First-principles data

[PET-OMat-S (machine-learned potential)] (11-20) rhombohedral RuPdSi4 surface (R-3m), thickness t = 8.1 Å: surface energy γ = 1.10 J m⁻²
[rSCAN] (001) rock-salt lead monoselenide surface (Fm-3m), thickness t = 12.5 Å: surface energy γ = 0.21 J m⁻²
[PBEsol] (001) monoclinic ordered NiGe0.5Si0.5 surface (P2_1/m), thickness t = 5.7 Å: surface energy γ = 1.61 J m⁻²
[PBE] (101) tetragonal LaMn2Ge2 surface (I4/mmm), thickness t = 7.6 Å: surface energy γ = 1.30 J m⁻²
[PBEsol] (11-20) rhombohedral LiGdSe2 surface (R-3m), thickness t = 6.1 Å: surface energy γ = 0.91 J m⁻²
[PBEsol] (100) monoclinic PdAg2 surface (C2/m), thickness t = 12.7 Å: surface energy γ = 1.56 J m⁻²
[r²SCAN+rVV10] (10-10) wurtzite indium monoarsenide surface, thickness t = 3.7 Å (remark: doubtful: it includes the strain energy of another functional's geometry): surface energy γ = 0.52 J m⁻²; vs measured: InAs (F-43m): surface energy 0.43 J/m² (single crystal, (110) face, indentation)
[Stillinger-Weber (force field)] Cd3SeTe2 (Imm2), (010) surface, 20.6 Å film: surface energy γ = 0.61 J m⁻²
[PBEsol] WMn (Cmmm), (010) surface, 10.7 Å film: surface energy γ = 3.17 J m⁻²
[PBEsol] Ag2NiSn (P4/nmm), (100) surface, 8.4 Å film: surface energy γ = 1.10 J m⁻²
[PBE] (001) platinum surface, thickness t = 6.0 Å: surface energy γ = 1.86 J m⁻²; vs measured: Pt (Fm-3m): mean surface energy 2.28 J/m² (solid at melting point)
[PBE] GeSnC2 (R3m), (11-20) surface, 3.4 Å film: surface energy γ = 0.68 J m⁻²
[PBEsol] (11-20) rhombohedral Ta2Nb2C3 surface (R3m), thickness t = 7.8 Å: surface energy γ = 3.60 J m⁻²
[PBE] (001) orthorhombic disilver selenide surface (P2_12_12_1), thickness t = 11.5 Å: surface energy γ = 0.26 J m⁻²
[r²SCAN+rVV10] FeB-type YPt (Pnma), (010) surface, 4.5 Å film (remark: doubtful: it includes the strain energy of another functional's geometry): surface energy γ = 1.62 J m⁻²
[PBE] (100) tetragonal GaAl2P3 surface (I-4m2), thickness t = 7.8 Å: surface energy γ = 0.83 J m⁻²
[PBE+D3(BJ)] (11-20) trigonal Cd2ZnTe3 surface (P3m1), thickness t = 4.5 Å (remark: doubtful: it includes the strain energy of another functional's geometry): surface energy γ = 0.33 J m⁻²
[PET-OMAD-S (machine-learned potential)] (010) monoclinic Pb3Se2Te surface (C2/c), thickness t = 13.2 Å: surface energy γ = 0.32 J m⁻²
[PBE] (110) zinc monoselenide surface, thickness t = 8.0 Å: surface energy γ = 0.31 J m⁻²; vs measured: surface energy 0.6 J/m² ((110) face, fracture energy, fracture experiments)
[PBEsol] (10-10) trigonal YAl2N3 surface (P-3m1), thickness t = 10.8 Å: surface energy γ = 2.77 J m⁻²
[PBE] Mg2HgZn2Te5 (R3m), (11-20) surface, 6.8 Å film: surface energy γ = 0.24 J m⁻²
[PBEsol] (110) rock-salt rubidium bromide surface, thickness t = 19.4 Å: surface energy γ = 0.21 J m⁻²
[PBE] (11-20) trigonal ordered Cd0.5Hg0.5Te surface (P3m1), thickness t = 4.7 Å: surface energy γ = 0.11 J m⁻²
[revPBE+D3(BJ)] (0001) hexagonal Mg3Au surface (P6_3/mmc), thickness t = 4.2 Å (remark: doubtful: it includes the strain energy of another functional's geometry): surface energy γ = 1.37 J m⁻²